Computed values

the reaction Mo(Cp)* + H* → Mo* + CpH* on Mo(110) was studied in harmonic transition-state theory on rev-vdW-DF2 (remark: this method missed its lab check on barriers; an adsorbate's ring lies on the surface, and has nearly left its metal; the saddle is only one stage's, and another may be higher; the barrier may be far too high, as the path may not begin at the reactant's lowest pose; DFT didn't follow the whole path), where its log10 of the site-normalized forward rate constant in s⁻¹ at unit coverages, 200 °C equals 2.1, its log10 of the site-normalized forward rate constant in s⁻¹ at unit coverages, 300 °C equals 3.9 and its log10 of the site-normalized forward rate constant in s⁻¹ at unit coverages, 400 °C equals 5.2.
the aqueous [Hf(C2H5O2)(OH)5]²⁻ ion (octahedral, singlet, ligand bound by 1 alcohol O, protonated at alcohol O; ligand, in any protonation state: ethylene glycol) was studied in ωB97M-V/SMD//B3LYP-D4 with no outer waters, where its IAO charge on Hf equals 1.59 e, its intrinsic atomic orbital charge on the ethylene glycol ligand equals -0.63 e, its mean IAO partial charge on the OH ligands equals -0.59 e and its IAO charge on the most positive H equals 0.375 e.
AlN in the flat-layer P6_3/mmc-type hexagonal structure (planarity imposed), with Zn on 16.7% and Si on 16.7% of cation sites (epitaxially strained to the (0001) plane of the wurtzite phase at +1% biaxial strain, single Al32Zn8Si8N48 SQS) was studied in HSE06 on r2SCAN+rVV10 geometries (remark: this method missed its lab check), where its theoretical bandgap energy (counting any defect levels) equals 3.87 eV.
the Si-Br cleavage reaction between the HF2⁻ anion and halogen-etched silicon in aqueous media (cluster model: Si(SiH3)3-Br) (4 additional explicit H₂O, etchant at 1 mol L⁻¹, associative reaction path) was studied in r2SCAN-D4/SMD//B3LYP-D4 (remark: this method missed its lab check; no saddle was found, so a constrained structure stands in for it; in ωB97M-V/SMD it lies below a neighboring minimum, so is no barrier from that side), where its ΔG of TS1 for Si-F bond formation at 25 °C with respect to the separate reactants equals 23.2 kJ mol⁻¹.
Within r2SCAN+rVV10, an N atom (bonded to 2 C and Hf, and to Si of the surface) of intact adsorbed Hf(NMe2)4 on Si0.5Ge0.5(100) passivated with OH on the Si end and H on the Ge end of every dimer, switching sides from one dimer to the next in the row (at a coverage of 0.82/nm²) (remark: one random arrangement of the alloy; at best metastable, as a reacted form is lower) is found to have a minimum N–C bond length of 1.47 Å, a longest N–C bond length of 1.49 Å, a length of the N–Hf bond of 2.30 Å, a bond length between adsorbate N and surface Si of 1.90 Å and a z coordinate relative to the highest non-hydrogen atom of the slab without adsorbate of 0.2 Å.
B on Mg's site next to Ga on Mg's site in MgO in Fm-3m (charge 0, Cs symmetry, local vibrational mode: the 3rd highest of 3, mainly a stretch of Ga-B) was studied in HSE06 at r2SCAN's lattice (remark: its lab check passed, but had no case like this; may lie within the host's longitudinal optical band), where its harmonic wavenumber equals 722 cm^-1.
Within DD-PBE0 on HSE06 geometries, the point defect Pd_Hf in monoclinic HfO2 (charge +1, spin 1/2, about C1 symmetry, nucleus: Hf with 7 O at 2.03 to 2.33 Å, 2.33 Å from the atom with the most spin) is found to have an atomic spin population (Voronoi partitioning) of -0.009 electrons.
Migration of the lithium interstitial in ZrB2 in P6/mmm, no. 191 was studied in r2SCAN meta-GGA, where its QTAIM charge of Li in the ground-state configuration equals 0.76 e, its magnetic moment of the lithium atom in the minimum-energy configuration equals 0 μ_B, its defect relaxation volume in the ground state equals 9.3 Å3, its shortest Li-B distance in the lowest-energy state equals 1.89 Å and its shortest Li-Zr distance in the lowest-energy state equals 2.05 Å.
the aqueous cleavage of the Si-O bond of Si(OH)3-OSiH3 (a cluster model of SiO2) by acid hydrolysis with H3O⁺ (4 further explicit waters, etchant at 1 mol/L, associative path) was studied in B3LYP-D4/C-PCM (remark: this method missed its lab check; probably too high, as the hydronium must stay beside the bond), where its free energy rise between the two structures that determine the ωB97M-V barrier (25 °C) equals 91.9 kJ mol⁻¹.
Within HISS, the Zn_Al–H_i pair in sapphire (Al2O3) (total magnetization (μB): 2 for q = +2, 1 for q = +1) (remark: it has rearranged away from the named sites; such values missed their lab check) is found to have a reorganisation energy λ for q = +1, starting at the q = +2 equilibrium geometry of 1.66 eV.
SiH2I2* → SiH2I* + I* on Si-terminated PtSi(011) (b < a < c) with 5.1 F nm⁻² preadsorbed (slab cell with a surface area of 1.58 nm²) was studied in harmonic transition-state theory on RPBE//rev-vdW-DF2 (remark: the barrier may be too high, as the path starts above the reactants' lowest state; the surface itself rearranges; the layer rearranges into a higher form than its reference, and a lower one may exist), where its base-10 logarithm of the per-site reverse rate constant in s⁻¹ at 300 °C and unit coverages equals 9.7 and its log10 γ (reaction probability per gas-phase collision with the surface, no blocking by the layer, 300 °C) equals -19.9.
an O vacancy near an interface of the Hf0.5Zr0.5O2/SiO2/Si(001) stack (2.7 Å into the amorphous Hf0.5Zr0.5O2 from interface 2, the first interface of SiO2 with Hf0.5Zr0.5O2, at a site bonded to 1 Hf + 2 Zr) was studied in HISS (remark: one site in one model; includes a wider rearrangement of the stack; not converged with the cell's size; a lower structure may be missing; the same calculation in HSE06 missed its lab check), where its energy of the +2/0 charge transition level above the valence-band maximum of silicon equals 1.04 eV.
HfO2 in the orthorhombic Pbcn structure with 12.5% Sc and 6.25% W substitution on the cation sublattice (fully relaxed, single Hf26Sc4W2O64 SQS) was studied in r2SCAN+rVV10, where its effective coordination number of O equals 2.8 and its average bond length of O equals 2.057 Å.
Within transition-state theory on r2SCAN+rVV10 with PBEsol's prefactor, a single silver adatom on titanium (0001) subjected to 1.5% in-plane biaxial compression (remark: not checked against measurements; only a scale, as the barrier is under 3 kT) is found to have a Γ_hop per path in the easiest direction at 25 °C of 5.4e+11 s⁻¹, a Γ_hop per path in the easiest direction at 100 °C of 6.7e+11 s⁻¹, a Γ_hop per path in the easiest direction at 250 °C of 8.4e+11 s⁻¹ and a Γ_hop per path in the easiest direction at 400 °C of 9.5e+11 s⁻¹.
the SiHCl adsorbate on a Si/Ti-terminated (131) slab of C54-type TiSi2 (bulk axes a < b < c) was studied in rev-vdW-DF2 (remark: this method missed its lab check), where its ΔEf (vs. SiH4(g), HCl(g), H2(g)) equals -2.40 eV.
*SiH3CH3 decomposition to *CH3 + *SiH3 over the Si-terminated (111) facet of NiSi2 already covered by 15.6 Ni adatoms per nm² (slab cell with a surface area of 1.15 nm²) was studied in optB88-vdW//rev-vdW-DF2 (remark: not checked against measurements), where its ΔrE for separately adsorbed species equals 0.32 eV.